First-principles data

crystal  symmetry  functional  result
Sr2Ti6O11N2  #8  r2SCAN  energy separation between the two highest valence bands 0.24 eV
HgCdPo2  R3m  r2SCAN+rVV10  first-neighbor distance r(Cd–Po) 2.90 angstrom; first-neighbor distance r(Hg–Po) 2.91 angstrom
La4Mg3Ni  P4/mmm  r2SCAN  number of electrons in occupied 5d states per La atom 2.6; centroid of the occupied La 5d PDOS (EF = 0) -1.35 eV; number of electrons in occupied 4f states per La atom 0.1; centroid of the occupied La 4f PDOS (EF = 0) -0.91 eV; number of electrons in occupied 3d states per Ni atom 8.8; centroid of the occupied Ni 3d PDOS (EF = 0) -1.63 eV
MnV(P2O7)2  P1  r2SCAN+U  B0 59 GPa
BaMg2RhGa  #123  r2SCAN  cell volume per atom 25 Å^3/atom
Ca2CuAl7  P-4m2  r2SCAN  Cu quadrupolar coupling constant CQ (absolute value) 8.80 MHz; frequency of the uppermost Cu NQR line 4.40 MHz
SrFeHf2N4  #63  HSE06  calculated band gap 0.5 eV
Na3H2At  I4/mmm  r2SCAN shifted to the HSE06 gap  absorption threshold for vertical transitions at α = 1 μm⁻¹ 4.47 eV; calculated absorption onset relative to the band gap 0.29 eV; absorption threshold for vertical transitions at α = 10 μm⁻¹ 4.57 eV; absorption coefficient at 589 nm from direct transitions 0.00 per μm; theoretical maximum power conversion efficiency of a 0.5 μm thick solar cell from direct absorption 0.0 %